Computed values

crystal & space group & theory & plasma frequency [eV] & Fermi velocity v$_{F}$ (rms) [×10⁵ m/s] & resistivity–mean free path product (ρλ) [×10⁻¹⁶ Ω m²] & lowest free-carrier plasma energy [eV] & largest principal value of ω$_{p}$ [eV] & resistivity scaling figure of merit ρλ for the best axis [×10⁻¹⁶ Ω m²] \\
\hline
MgPdGa4 & Cmcm & DFT (r2SCAN) & 5.61 & 8.43 & 14.1 & 4.73 & 6.44 & 11.5 \\
Sc2InP & R-3m & DFT (r2SCAN) & 3.99 & 5.22 & 16.9 & 3.10 & 4.37 & 14.9 \\
CeNbO$_{4}$I & #12 & DFT (r2SCAN) & 1.84 & 1.79 & 65.7 & 0.14 & 3.14 & 31.5 \\
Sr2Pt2Zn & C2/c & DFT (r2SCAN) & 3.01 & 4.97 & 28.7 & 2.48 & 3.54 & 21.8 \\
strontium palladium phosphide (SrPd$_{2}$P) & #62 & DFT (r2SCAN) & 2.30 & 2.97 & 29.9 & 1.26 & 2.95 & 20.0 \\
barium magnesium platinum silicide (BaMg$_{2}$PtSi) & #107 & DFT (r2SCAN) & 3.95 & 5.95 & 22.0 & 2.95 & 5.44 & 13.9 \\
intermetallic Sr$_{4}$Pt$_{9}$Al$_{13}$ & #187 & DFT (r2SCAN) & 3.77 & 5.10 & 19.0 & 2.25 & 5.69 & 8.73 \\
bismuth antimonide (Bi$_{3}$Sb$_{2}$) & #8 & r²SCAN+rVV10 & 0.81 & 4.54 & 368 & 0.72 & 0.92 & 288 \\
intermetallic Sc$_{4}$Au$_{2}$In$_{5}$ & #10 & DFT (r2SCAN) & 3.80 & 5.21 & 18.5 & 2.79 & 5.01 & 11.1 \\
MnPd7P2 & I4/mmm & DFT (r2SCAN) & 4.58 & 5.47 & 15.3 & 4.53 & 4.69 & 15.0 \\
intermetallic Mn$_{2}$Fe & #15 & DFT (r2SCAN) & 2.93 & 2.63 & 16.4 & 2.61 & 3.16 & 13.7 \\
manganese platinum nitride (Mn$_{2}$PtN) & #59 & DFT (r2SCAN) & 2.70 & 3.49 & 25.5 & 2.26 & 2.92 & 21.7 \\
intermetallic Sc$_{2}$Cu$_{6}$Al & #164 & DFT (r2SCAN) & 4.34 & 4.87 & 14.4 & 4.20 & 4.61 & 13.0 \\
intermetallic Rh$_{2}$Ir$_{9}$Pt & #123 & DFT (r2SCAN) & 8.78 & 6.39 & 4.36 & 8.49 & 8.92 & 4.22 \\
TaMo$_{3}$B$_{2}$C$_{2}$ & #38 & DFT (r2SCAN) & 3.98 & 5.05 & 16.6 & 2.59 & 4.55 & 12.9 \\
intermetallic CaSc$_{3}$Al$_{8}$ & #160 & DFT (r2SCAN) & 3.48 & 3.56 & 16.1 & 3.22 & 3.61 & 15.3 \\
manganese cobalt arsenide (Mn$_{3}$CoAs$_{4}$) & #10 & DFT (r2SCAN) & 4.51 & 6.19 & 17.3 & 4.26 & 4.66 & 16.3 \\
Zn5In & C2/m & DFT (r2SCAN) & 8.14 & 12.8 & 10.1 & 7.21 & 9.17 & 7.93 \\
intermetallic LaZn$_{5}$Ga$_{7}$ & #44 & DFT (r2SCAN) & 6.19 & 8.65 & 11.8 & 6.10 & 6.30 & 11.5 \\
magnesium rhodium zinc arsenide (Mg$_{2}$Rh$_{5}$ZnAs$_{2}$) & #127 & DFT (r2SCAN) & 3.51 & 4.96 & 21.1 & 2.33 & 5.11 & 10.4 \\
scandium platinum antimonide (ScPt$_{9}$Sb$_{2}$) & #123 & DFT (r2SCAN) & 2.26 & 2.77 & 30.9 & 1.77 & 2.47 & 27.6 \\
thorium osmium silicide (ThOs$_{2}$Si$_{2}$) & #139 & DFT (r2SCAN) & 4.30 & 4.99 & 14.4 & 3.51 & 5.55 & 9.25 \\
monoclinic TaS$_{3}$ & #11 & r²SCAN+rVV10 & 2.08 & 5.63 & 64.0 & 0.23 & 3.55 & 22.0 \\
Pd2CeP2 & I4/mmm & DFT (r2SCAN) & 3.85 & 5.42 & 18.6 & 3.70 & 4.12 & 18.3 \\